DFT results

Al<sub>0.125</sub>In<sub>0.875</sub>P/InAs (substrate: InP(001)) was studied in HSE06+SOC, where its conduction band offset of InAs with respect to Al0.125In0.875P equals -0.641 eV, its valence band offset of Al0.125In0.875P with respect to InAs equals -0.613 eV, its theoretical band gap of Al0.125In0.875P equals 1.57 eV and its theoretical band gap of InAs equals 0.319 eV.